| crystal | symmetry | functional | result |
|---|---|---|---|
| Sc5Ga3N8 | Immm | DFT (r2SCAN) | direction-averaged hole mass m_h (harmonic mean) 0.411 m_0 |
| Zn2HfO4 | Cmmm | r²SCAN+D3(BJ)-ATM | formation enthalpy -2.48 eV atom⁻¹ |